First-principles data

## In2TeO6 in P42/mnm
r2SCAN results
magnetization M: 0.00 μB per atom